| Formula | Symmetry | Method | Remark | ΔE_f [eV atom⁻¹] |
|---|---|---|---|---|
| ZrNbV2Ge2 | P4mm, tetragonal | DFT (LDA) | doubtful: it includes the strain energy of another functional's geometry | -0.61 |